crystal & space group & case & theory & remark & result \\
\hline
aluminum nitride & - & V(N)-V(Al) associate, net spin moment: 0 μB for charge 0, 1 μB for charge -1 & DD-r2SCAN & a lower electronic state was found; such barriers missed their lab check, and real ones can be far lower & classical barrier to electron trapping by the defect in charge state 0, from configuration-coordinate curves 1.60 eV; Marcus-theory energy barrier to electron capture, initial charge 0 1.03 eV \\
α-aluminium oxide & R3̄c, no. 167 & V(O)-Ga(Al) associate, net spin moment: 0 μB for charge 0, 1 μB for charge -1 & DD-r2SCAN & from an extrapolated curve; such barriers missed their lab check, and real ones can be far lower & classical barrier to electron trapping by the defect in charge state 0, from configuration-coordinate curves 0.01 eV \\
orthorhombic disilicon dinitride oxide & Cmc2₁, no. 36 & P(Si) defect, net magnetization 1 μB (q = -2), 0 μB (q = -3), metastable geometry for q = -2 & HSE & it has rearranged away from the named sites; one charge is never the lowest (negative U); such barriers missed their lab check, and real ones can be far lower & classical barrier to electron trapping by the defect in charge state -2, from configuration-coordinate curves 0.00 eV; Marcus-theory energy barrier to electron capture, initial charge -2 0.00 eV \\
tetragonal strontium titanium oxide & I4/mcm, no. 140 & Cu(Ti) defect, net spin moment: 2 μB for charge -1, 1 μB for charge -2 & r²SCAN & depends on the cell's size; may include a distortion of the host itself; from an extrapolated curve; such barriers missed their lab check, and real ones can be far lower & classical barrier to electron trapping by the defect in charge state -1, from configuration-coordinate curves 0.02 eV \\